| formula | system | method | remark | ⁶⁷Zn NQCC (C_Q) [MHz] |
|---|---|---|---|---|
| amorphous InGaZnO₄ (a-InGaZnO₄) | Zn atom (bonded to 4 O; to 5 O without the defect; 2.53 Å from the defect) at an O vacancy holding one H (charge +1; as H on metal; the missing O was bonded to 1 In, 1 Ga and 1 Zn; nearest metals Ga at 2.0 Å, In at 2.3 Å, Zn at 2.5 Å, Ga at 2.8 Å and Ga at 3.2 Å) | HSE06 on r²SCAN geometries | such values missed their lab check; a learned potential made the glass | 46.0 |